DFT results

Calculations on CoNiSi$_{4}$ (R$\bar{3}$m, no. 166) with PBEsol yield a density of states within about 0.4 eV of the Fermi energy of 0.185 states/eV per atom.